r2SCAN predicts that ordered Mg0.75Hg0.25Se (Cm) has a hole effective mass m_h* harmonically averaged over directions of 0.342 m0. r2SCAN gives Cs2InBr4Cl (I4mm) a volumetric mass density of 3.752 g cm⁻³, a mean nearest-neighbour (NN) spacing of 2.867 Å, a lattice parameter a of 7.969 Å, a c lattice constant of 10.26 Å, a ⟨d_NN⟩ for Cl of 2.402 Å and a ⟨d_NN⟩ for Br of 2.647 Å. SG4 predicts that Pd on the Pt site (site 4 of 4) in Pt9CuSn2 (P4/mmm) (1 in 18) has a DOS near E_F (about ±0.4 eV) of 0.774 states/eV per atom. SG4 predicts that Pd on the Pt site (site 2 of 3) in ZrTi4Pt3Si8 (Pm) (1 in 6) has a DOS near E_F (about ±0.4 eV) of 0.543 states/eV per atom. HSE06 predicts that the (11-20) YNi4Ga2Al surface (R-3m) (8.0 Å film) (remark: doubtful: it includes the strain energy of another functional's geometry) has an E_surf of 1.6 J m⁻². optPBE-vdW predicts that Au substituting for Pt in RuPtAl2 (P4/mmm) (1 in 8) has a DOS near E_F (about ±0.4 eV) of 0.243 states/eV per atom. HSE06+D3 gives Be3SeS2 (C2/m) a volumetric mass density of 2.817 g cm⁻³, a mean nearest-neighbour (NN) spacing of 2.101 Å, a lattice parameter a of 6.061 Å, a cell parameter along the b axis of 10.50 Å, a c lattice constant of 6.306 Å and a lattice parameter β (conventional cell) of 90.99 degrees. r2SCAN+D3(BJ)-ATM predicts that Ta4Ru (I4/m) has a V/N of 17 Å3/atom. AK13 predicts that Al2Ga3N3As2 (C2) (remark: doubtful) has a hole effective mass m_h* harmonically averaged over directions of 0.558 m0. SOGGA predicts that lutetium monogermanide (P2_1/m) has a V/N of 20 Å3/atom. MACE-MPA-0 (machine-learned potential) predicts that BaSrIn (F-43m) has a G_H of 3.60 GPa, an isotropic Young's modulus in the Voigt–Reuss–Hill (VRH) scheme of 9.84 GPa, an elastic stiffness constant C11 of 25.42 GPa, an elastic stiffness constant C12 of 5.61 GPa, an elastic stiffness constant C44 of 1.54 GPa and an isotropic Poisson ratio (VRH) of 0.366. EV93 gives Ru substituting for Fe in L12 Fe3Ga (Pm-3m) (1 in 24) a DOS near E_F (about ±0.4 eV) of 0.568 states/eV per atom, a spin polarization around the Fermi energy of -26.15 %, a total spin moment m_s of the cell of 55.23 μ_B and a largest on-site spin moment of 2.475 μ_B.